C1 O2 (space group P4_2/mnm), (001) face, terminated by half a layer of C1 O2 over C1 O2 / r²SCAN+rVV10 / tensile surface stress τ averaged over in-plane directions 0.0 N/m